Calculated properties

[MS2] Ti6PdAg in Pm-3: energy of formation = -0.16 eV/atom
[SevenNet-0 (machine-learned potential)] Sn2GeSi5 in P-42m: energy of formation = 0.10 eV/atom
[PET-OMAD-S (machine-learned potential)] SnTe in P3m1 (remark: doubtful: it includes the strain energy of another functional's geometry): energy of formation = -0.18 eV/atom; vs lab value: SnTe (Fm-3m): formation enthalpy -60.7 kJ/mol (298 K)
[PBEsol] TiNbSi2 in Immm, no. 71: energy of formation = -0.54 eV/atom
[TM] Y2Pt3PdSi2 in P3m1, no. 156 (remark: doubtful: it includes the strain energy of another functional's geometry): energy of formation = -1.01 eV/atom
[PBEsol] Hf2ZrNbN4 in Pmmm, no. 47: energy of formation = -1.79 eV/atom
[PET-MAD-S 1.6 (machine-learned potential)] HfSc2Cu3Al6 in C2/m, no. 12: energy of formation = -0.37 eV/atom
[WC] NaGaH in R-3m, no. 166: energy of formation = -0.20 eV/atom
[LDA] Sc2AgZn in Cmcm, no. 63: energy of formation = -0.35 eV/atom
[optB88-vdW] Ge5Si3 in Cm, no. 8 (remark: doubtful: it includes the strain energy of another functional's geometry): energy of formation = 0.05 eV/atom
[LDA] TaPt in P4/nmm (remark: doubtful: it includes the strain energy of another functional's geometry): energy of formation = -0.61 eV/atom
[vdW-DF] Zr4SnC2Se in P-6m2, no. 187: energy of formation = -1.05 eV/atom